{"compound": "a single W adatom on Mo(110) with Ti in a quarter of its top layer", "method": "r²SCAN+rVV10", "remark": "the added element's arrangement is assumed", "d_TS(ad–Mo), shortest, lowest-barrier hop [Å]": 2.31, "elevation above the unadsorbed surface's outermost atom at the activated state of the easiest hop [Å]": 1.76, "Bader charge at the saddle point for the most favorable hop [e]": -0.38, "abs(μ_spin) on the adatom (Hirshfeld, easiest-hop saddle) [Bohr magnetons]": 0.00}